Simulation summary

CuReO₄ (space group Fd-3m); SevenNet-l3i5 (machine-learned potential); volume 14.0 Å³ per atom